crystal, symmetry, theory, result
PdNiSrAs₂, I4/mmm, r²SCAN, quadrupole coupling size (Ni) 6.12 MHz; highest NQR line (Ni) 3.06 MHz
BaCaAsF, P4/nmm, r2SCAN+rVV10, quadrupole coupling size (Ca) 0.014 MHz; highest NQR line (Ca) 0.003 MHz; field gradient Vzz (As) 3.26 ×10²¹ V/m²; field gradient's asymmetry (As) 0.00; quadrupole coupling size (As) 24.5 MHz; highest NQR line (As) 12.3 MHz